First-principles data

When K2AgRhF6 (space group Fm-3m, cubic) is calculated with DD-r2SCANH, the calculated band gap is 5.48 eV. We ran MACE-MPA-0 (machine-learned potential) on Lu2AuZn (space group Pm) (remark: without LO-TO splitting) and found that its maximum zone-center phonon frequency (no LO-TO splitting) is 139 cm-1. We ran PBEsol on MoIrGe (space group F-43m, cubic) and found that its D(E) averaged from about 0.2 eV below to about 0.2 eV above EF is 0.776 states/eV per atom, its mean magnitude of the group velocity on the Fermi surface is 3.621 10⁵ m/s, its shear modulus (VRH average) is 61.70 GPa, its Young's modulus (Voigt–Reuss–Hill average) is 169.3 GPa, its c11 is 280.2 GPa and its c12 is 191.0 GPa. We ran SOGGA on Sr2TiZrO6 (space group C2/m) and found that its volume per atom is 12.7 Å3/atom. When MgCaNi2P2 (space group P-3m1, trigonal) is calculated with HSE06, the formation energy from the elements is -0.80 eV per atom. We ran PBEsol on Zr2CoIr3In2 (space group C222, orthorhombic) (+2% biaxial strain in the (010) plane) and found that its calculated band gap is 0.00 eV. When Ti2NbW3N6 (space group R3, rhombohedral) is calculated with PBEsol, the compression modulus is 358 GPa. When Sn3GeS4 (space group Pm) is calculated with LDA, the compression modulus is 44 GPa. We ran r2SCAN-L on LaZnPO (space group R-3m, rhombohedral) and found that its calculated band gap is 1.32 eV. When LaZnPO (P4/nmm) is measured, the band gap is 1.5 eV (approximate). We ran HISS on TiNb2WN4 (space group Pmm2) and found that its D(E) averaged from about 0.2 eV below to about 0.2 eV above EF is 0.089 states/eV per atom. When AuAs (space group Imma, orthorhombic) is calculated with HSE06, the calculated band gap is 0.00 eV. We ran MACE-MPA-0 (machine-learned potential) on GeO2 (space group Pa-3) and found that its formation energy from the elements is -1.56 eV per atom. Measurements on GeO2 (phase not stated) find a formation enthalpy of -580 kJ/mol (298 K).